First-principles data

* Sc6RuPd (I4/mmm): DFT (r2SCAN) field gradient Vzz (Ru) -4.32 ×10²¹ V/m², field gradient's asymmetry (Ru) 0.00, quadrupole coupling size (Ru) 48.0 MHz, highest NQR line (Ru) 14.4 MHz, field gradient Vzz (Pd) 2.87 ×10²¹ V/m², field gradient's asymmetry (Pd) 0.00
* SnRhY (P-62m, No. 189): DFT (r2SCAN) field gradient Vzz (Y) -2.68 ×10²¹ V/m², field gradient's asymmetry (Y) 0.91, field gradient Vzz (Sn) -8.11 ×10²¹ V/m², field gradient's asymmetry (Sn) 0.51
* Zn2SrAs2 (Pnma, No. 62): DFT (r2SCAN) field gradient Vzz (Sr) -2.70 ×10²¹ V/m², field gradient's asymmetry (Sr) 0.74, quadrupole coupling size (Sr) 19.9 MHz, highest NQR line (Sr) 3.17 MHz
* Hf6FeRh5 (Cmmm): DFT (r2SCAN) field gradient Vzz (Fe) -0.80 ×10²¹ V/m², field gradient's asymmetry (Fe) 0.31
* GaRh3Ni3 (R-3, No. 148): DFT (r2SCAN) field gradient Vzz (Ga) 2.15 ×10²¹ V/m², field gradient's asymmetry (Ga) 0.00, quadrupole coupling size (Ga) 8.87 MHz, highest NQR line (Ga) 4.44 MHz
* RbAcSn2Cl8 (P-1): r²SCAN+rVV10 field gradient Vzz (Sn) -16.7 ×10²¹ V/m², field gradient's asymmetry (Sn) 0.02
* Cu8Ga2Al (C2/m): DFT (r2SCAN) field gradient Vzz (Ga) -2.21 ×10²¹ V/m², field gradient's asymmetry (Ga) 0.37, quadrupole coupling size (Ga) 9.14 MHz, highest NQR line (Ga) 4.67 MHz, field gradient Vzz (Al) 0.24 ×10²¹ V/m², field gradient's asymmetry (Al) 0.88
* SnTi4C2As (P-6m2, No. 187): DFT (r2SCAN) field gradient Vzz (Sn) -31.0 ×10²¹ V/m², field gradient's asymmetry (Sn) 0.00, field gradient Vzz (C) 0.15 ×10²¹ V/m², field gradient's asymmetry (C) 0.00, field gradient Vzz (As) -9.33 ×10²¹ V/m², field gradient's asymmetry (As) 0.00